[r2SCAN, for one domain at 0 K] rhombohedral B36 C1 Mg3 Si9 (space group R3m, No. 160): absolute c-axis piezoelectric strain coefficient d33 = 3.1 pC/N
[r2SCAN] tetragonal Fe8 N1 (space group I4/mmm, No. 139): magnetic moment per atom = 2.34 Bohr magnetons per atom; vs experimental value: saturation moment per atom 2.49 μB (α″, at unit-cell volume 205.8 A3)
[r2SCAN] orthorhombic Ba5 Bi2 O2 (space group Ima2, No. 46): E_f = -1.91 eV atom⁻¹
[HSE06] rhombohedral Mg1 N2 Zr1 (space group R-3m, No. 166): computed direct band gap = 3.21 eV, computed energy gap including spin-orbit interaction = 2.06 eV, volumetric mass density = 5.24 g/cm3, decomposition energy (negative if stable) = 10 meV per atom
[r2SCAN] orthorhombic Ba3 O1 Si1 (space group Pnma, No. 62): magnetic moment per atom = 0.00 Bohr magnetons per atom
[r2SCAN+DMFT at 600 K with a fixed double counting] L12-ordered CoPt3 (remark: with mostly assumed scattering): paramagnetic-state electron thermal conductivity at 600 K from dynamical mean-field theory = 50.9 W/m-K
[r2SCAN+rVV10] Sr2Mn2Sb2O (space group P63/mmc): maximum on-site magnetic moment = 3.59 μB, μ_0M_s = 0.00 T, E(lowest non-FM order) − E(FM) = -158 meV per magnetic atom
[r2SCAN] cubic Cd1 O4 Sc2 (space group Fd-3m, No. 227): volumetric mass density = 4.86 g/cm3, decomposition energy (negative if stable) = 1 meV per atom, E_coh = 6.03 eV atom⁻¹